BaPt2Ge2 (barium platinum germanide) (C2/c) | r2SCAN meta-GGA | zz component of the Ba electric-field-gradient tensor in its principal axis system: -4.18 ×10²¹ V/m² | asymmetry parameter of the electric field gradient at Ba: 0.82 | unsigned quadrupole coupling constant (QCC) of Ba: 23.8 MHz | max. NQR freq. (Ba): 13.2 MHz | zz component of the Ge electric-field-gradient tensor in its principal axis system: -9.62 ×10²¹ V/m² | asymmetry parameter of the electric field gradient at Ge: 0.69